* LaZr2Pb in Cmcm: PBEsol calculated energy band gap 0.00 eV
* Y3Co2In3 in P-62m: HSE06 calculated energy band gap 0.00 eV